Simulation summary

| crystal | space group | functional | result |
|---|---|---|---|
| AgVI$_3$ | #12 | r²SCAN+U+rVV10 | sliding energy barrier 1.59 meV/Å² |
| Ga4TeSe3 | P63mc | HSE | calculated band gap 1.4 eV |